DFT results

compound & space group & case & theory & result \\
\hline
LaAu$_{10}$Ag$_{2}$ intermetallic & P$\bar{1}$ & neutral interstitial hydrogen, 26-atom cell & HSE06 & density of states within about 0.4 eV of the Fermi level 0.254 states/eV per atom \\
UReB$_{4}$ (uranium rhenium boride) & Cmmm & (010)-oriented surface, 9.3 Å film & r2SCAN+SOC & density of states within about 0.2 eV of the Fermi level 0.746 states/eV per atom \\